First-principles data

Formula; Symmetry; System; Method; Remark; Highest zone-center phonon [cm⁻¹]
Al2SeS; P-6m2; -; PET-OMAD-S+D3(BJ) (machine-learned potential); without LO-TO splitting; 469
PdPt2NiGe2; P3m1; -; MACE-MPA-0 (machine-learned potential); without LO-TO splitting; 229
Al3Cu5; P3m1; -; r²SCAN; without LO-TO splitting; 349
BiHfBa2O6; P-1; -; MACE-MPA-0 (machine-learned potential); "doubtful; without LO-TO splitting"; 677
Cd2V3HfC2; P3m1; -; PET-OMat-S (machine-learned potential); without LO-TO splitting; 657
AuPrO3; R-3c; -; SevenNet-0 (machine-learned potential); without LO-TO splitting; 428
Ga3AlNiCe; Cmcm; -; MACE-MPA-0 (machine-learned potential); without LO-TO splitting; 331
AgAsSe; P21/m; -; SevenNet-0 (machine-learned potential); "doubtful: it relaxed to a cell whose proportions differ from the given one's by over 8%; without LO-TO splitting"; 235
Ga2In3N4As; I-4m2; -; GFN1-xTB (tight binding); without LO-TO splitting; 449
Al4AgLi3O8; R-3m; -; r²SCAN+D4; without LO-TO splitting; 807
Sn2AuAgCe2; P3m1; -; MACE-MPA-0 (machine-learned potential); without LO-TO splitting; 149
C14H16Cu2N8S4; P-1; at 0.5 GPa; CHGNet 0.3.0+D3(BJ) (machine-learned potential); without LO-TO splitting; 3353
Sr2Ni3Ag4; Fmmm; -; MACE-MPA-0 (machine-learned potential); without LO-TO splitting; 153
TlMg7; P-6m2; -; MACE-MPA-0 (machine-learned potential); without LO-TO splitting; 219
Ga5Al2As4Bi3; R3m; -; PET-OMAD-S (machine-learned potential); without LO-TO splitting; 337
Cu2AgRh; Pmm2; -; SevenNet-0 (machine-learned potential); without LO-TO splitting; 218